Computed values

amorphous In-Ga oxide (In:Ga = 1:5), O atom (bonded to 1 In and 2 Ga; 2.64 Å from the defect) at interstitial H (charge -1; as H on metal; nearest metals Ga at 1.7 Å, In at 2.3 Å, Ga at 2.5 Å, In at 2.8 Å and In at 3.1 Å); r2SCAN meta-GGA (remark: not checked against measurements; a learned potential made the glass; usually not the lowest form at this charge; without the cell's charged background, about 0.2 eV higher per unit of positive charge; with the core hole its sign may differ); initial-state O 1s binding-energy shift (relative to its element's mean in the defect-free film) -0.03 eV; initial-state O 1s binding-energy shift (relative to the same atom without the defect) -0.26 eV
gas-phase dissociative electron attachment e⁻ + AsCl2(NHMe) → AsCl(NHMe)⁻ + Cl; B2GP-PLYP-D3(BJ)//ωB97X-D3(BJ) (remark: not checked against measurements); thermochemical threshold energy at 0 K 1.94 eV
a-In–Ga–Zn–O with cation ratio In:Ga:Zn = 1:3:2, 13 O atoms (those within 4 Å of the defect) at an O vacancy (charge +2; the missing O was bonded to 1 In, 1 Ga and 1 Zn; nearest metals Zn at 2.4 Å, In at 2.5 Å, Ga at 2.8 Å, Zn at 3.1 Å and Zn at 3.3 Å); r2SCAN meta-GGA (remark: not checked against measurements; a learned potential made the glass; without the cell's charged background, about 0.2 eV higher per unit of positive charge); mean initial-state O 1s binding-energy shift (relative to the same atoms without the defect) 0.04 eV
the aqueous equilibrium [Au(H2O)2]⁺ + C5H7O2⁻ ⇌ [Au(C5H7O2)(H2O)] + H2O, ligand, in any protonation state: acetylacetonate; DLPNO-CCSD(T)/CBS//B3LYP-D4 plus ωB97M-V/SMD solvation with no outer waters (remark: the same calculation in ωB97M-V/SMD missed its lab check; the method's mean absolute error on like measurements is 9.5 log units); log10 of the binding constant at 25 °C 22.8